{"formula": "ordered Sr2MgSb1.5As0.5", "sg": "Cm, #8", "xc": "HSE06", "remark": "doubtful: it includes the strain energy of another functional's geometry", "energy relative to the composition-weighted average of Sr2MgSb2 and Sr2MgAs2 in their Cmc21 forms [meV atom⁻¹]": 4.342}